First-principles data

[PBE+D3(BJ)] Ga2AlPAs2 (P3m1), (11-20) surface, 4.0 Å film: electron affinity = 3.51 eV
[DFT (PBEsol)] YPtSb (F-43m), (110) surface, 4.6 Å film: electron affinity = 3.33 eV
[DFT-LDA] Ruddlesden–Popper TiLaKO4(100), 9.5 Å film: electron affinity = 2.34 eV
[DFT (PBEsol)] Rb2S (Pnma), (010) surface, 5.0 Å film: electron affinity = 0.96 eV